Crystal  Case  Method  Remark  ΔEB(O 1s, initial state) with respect to the pristine-film O average [eV]  Initial-state contribution to the O 1s binding energy shift, referenced to the same atom with no defect present [eV]
low-density non-crystalline InGaZnO₄ (mass density 5.24 g/cm³)  O atom (bonded to 1 In, 2 Ga and 1 Zn; 2.98 Å from the defect) at an O vacancy (charge 0; the missing O was bonded to 1 In, 1 Ga and 1 Zn; nearest metals Ga at 1.5 Å, In at 1.9 Å, Zn at 3.0 Å, Zn at 3.4 Å and Zn at 3.7 Å)  r2SCAN meta-GGA  not checked against measurements; a learned potential made the glass; with the core hole its sign may differ  0.34  -0.13